1. amorphous Al2O3 with 7.2 OH/nm², MoCl5 adsorbed on a full inhibitor layer of pivalic acid (bound by tBuCOOH + OH* → C5H9O2* + H2O; 3.6 per nm²), less one molecule per cell,, 1.11 nm² supercell: transition-state theory on r2SCAN+rVV10 (remark: not checked against measurements; one patch of a glass that a learned potential made; the slab has a lower form; with estimated vibrations) Arrhenius parameter Ea of molecular desorption at 400 °C 0.64 eV, log10 A (s⁻¹), molecular desorption, 400 °C 16.5, base-10 logarithm of the rate constant for desorption of the intact molecule in s⁻¹ at 250 °C 10.3, base-10 logarithm of the rate constant for desorption of the intact molecule in s⁻¹ at 400 °C 11.8, base-10 logarithm of the rate constant for desorption of the intact molecule in s⁻¹ at 550 °C 12.6
2. bare, unpassivated (100) TiN, reacted HCl (split into Cl (on Ti) and H (on Ti)), adsorption density 0.86 nm⁻²: r2SCAN on r2SCAN+rVV10 geometries (remark: other products may be lower) electron work function (EWF) with adsorbate 4.05 eV